Gd2CoGa4Al4 in P4/mmm, strained +1.2% in shear between [110] and [001] by GGA-PBE => avg. NN distance r_NN 2.744 Å, shortest Co nearest-neighbour distance 2.481 Å, longest Co–neighbour distance in the first coordination sphere 2.501 Å
AuAlAsBr in R3m, at the lattice parameters of AuAlAsCl by GGA-PBE => avg. NN distance r_NN 2.414 Å, Br-site bond distance averaged over the first neighbor shell 2.432 Å
InAlNSb in P3m1, +3% shear strain between [11-20] and [1-100] by GGA-PBEsol => avg. NN distance r_NN 2.150 Å, shortest N nearest-neighbour distance 1.863 Å, longest N–neighbour distance in the first coordination sphere 1.863 Å
BiScN2 in C2/m, at the lattice parameters of YScN2 by GGA-PBEsol => avg. NN distance r_NN 2.238 Å, ⟨d_NN⟩ (Bi site, 6-fold coordination) 2.435 Å
ordered Si2.5Ge0.5N4 in Cc, under biaxial strain of +2% in the (001) plane, other dimensions fixed by r²SCAN => avg. NN distance r_NN 1.753 Å, shortest N nearest-neighbour distance 1.731 Å, longest N–neighbour distance in the first coordination sphere 1.866 Å
PdAuSn2 in P-3m1, ε = +1.5% along [0001], all other strain components zero by GGA-PBE => avg. NN distance r_NN 2.818 Å, shortest Pd nearest-neighbour distance 2.796 Å, longest Pd–neighbour distance in the first coordination sphere 2.882 Å
GeZrO4 in Pban, at the lattice parameters of HfZrO4 by GGA-PBE => avg. NN distance r_NN 1.917 Å, ⟨d_NN⟩ (Ge site, 4-fold coordination) 1.857 Å
MgSiN2 in P-6m2, at the lattice parameters of MgGeN2 by GGA-PBEsol => avg. NN distance r_NN 2.024 Å, ⟨d_NN⟩ (Si site, 5-fold coordination) 2.042 Å
HfS2 in P-3m1, at the lattice parameters of PtS2 by PBE+D3(BJ) => avg. NN distance r_NN 2.461 Å, ⟨d_NN⟩ (Hf site, 6-fold coordination) 2.461 Å
Zn2Mn3O5 in I4/mmm, at the lattice parameters of Cd2Mn3O5 by GGA-PBEsol => avg. NN distance r_NN 2.217 Å, ⟨d_NN⟩ (Zn site, 6-fold coordination) 2.266 Å
W3MoS6Te2 in Pm, under biaxial strain of +1.5% in the (001) plane, other dimensions fixed by r²SCAN+D3(BJ) => avg. NN distance r_NN 2.460 Å, shortest Mo nearest-neighbour distance 2.417 Å, longest Mo–neighbour distance in the first coordination sphere 2.712 Å
ordered In0.25Ga0.75P in Amm2, at the lattice parameters of InGa3As4 by GGA-PBEsol => avg. NN distance r_NN 2.471 Å, ⟨d_NN⟩ (P site, 4-fold coordination) 2.503 Å
MnPSe3 in C2/m, at the lattice parameters of MnPS3 by rev-vdW-DF2 => avg. NN distance r_NN 2.277 Å, Se-site bond distance averaged over the first neighbor shell 2.196 Å
ZnCdRh4O8 in F-43m, at the lattice parameters of MgZnRh4O8 by GGA-PBE => avg. NN distance r_NN 2.029 Å, ⟨d_NN⟩ (Cd site, 4-fold coordination) 2.124 Å
TiMoS4 in P-6m2, +1.5% shear strain between [11-20] and [1-100] by r²SCAN+D3(BJ) => avg. NN distance r_NN 2.408 Å, shortest Mo nearest-neighbour distance 2.411 Å, longest Mo–neighbour distance in the first coordination sphere 2.424 Å
ordered Hg0.5Zn0.5Se in P3m1, ε = +2% along [0001], all other strain components zero by GGA-PBEsol => avg. NN distance r_NN 2.523 Å, shortest Se nearest-neighbour distance 2.467 Å, longest Se–neighbour distance in the first coordination sphere 2.653 Å
NbW3Se8 in P-6m2, under biaxial strain of +3% in the (0001) plane, other dimensions fixed by r²SCAN+rVV10 => avg. NN distance r_NN 2.571 Å, shortest Se nearest-neighbour distance 2.562 Å, longest Se–neighbour distance in the first coordination sphere 2.596 Å
NbW2CN2 in Cm, under biaxial strain of +1.5% in the (001) plane, other dimensions fixed by GGA-PBEsol => avg. NN distance r_NN 2.184 Å, shortest W nearest-neighbour distance 2.162 Å, longest W–neighbour distance in the first coordination sphere 2.235 Å
Zr3Mo2N5 in R-3m, under biaxial strain of -1.5% in the (0001) plane, other dimensions fixed by GGA-PBEsol => avg. NN distance r_NN 2.190 Å, shortest Mo nearest-neighbour distance 2.170 Å, longest Mo–neighbour distance in the first coordination sphere 2.170 Å
MnFeCoPd in Pmm2, at the lattice parameters of MnFeCoNi by GGA-PBEsol => avg. NN distance r_NN 2.338 Å, ⟨d_NN⟩ (Pd site, 12-fold coordination) 2.510 Å
Cd2Bi2Te5 in P-3m1, at the lattice parameters of Pb2Bi2Te5 by rev-vdW-DF2 => avg. NN distance r_NN 2.976 Å, ⟨d_NN⟩ (Cd site, 3-fold coordination) 2.757 Å
YSc2InN4 in I-4m2, under biaxial strain of +2.4% in the (110) plane, other dimensions fixed by GGA-PBE => avg. NN distance r_NN 2.306 Å, shortest Sc nearest-neighbour distance 2.262 Å, longest Sc–neighbour distance in the first coordination sphere 2.371 Å
Hf5ZrN6 in P2/m, strained +1.12% in shear between [010] and [001] by GGA-PBEsol => avg. NN distance r_NN 2.229 Å, shortest Hf nearest-neighbour distance 2.209 Å, longest Hf–neighbour distance in the first coordination sphere 2.266 Å
tetragonal BaTiO3, under biaxial strain of +2.4% in the (100) plane, other dimensions fixed by GGA-PBEsol => avg. NN distance r_NN 2.086 Å, shortest Ba nearest-neighbour distance 2.790 Å, longest Ba–neighbour distance in the first coordination sphere 2.990 Å